[revTPSS] CoCuO4 [Cmmm]: magnetic moment = 0.38 μB/atom
[LDA+U] CrInF6 [R-3]: magnetic moment = 0.38 μB/atom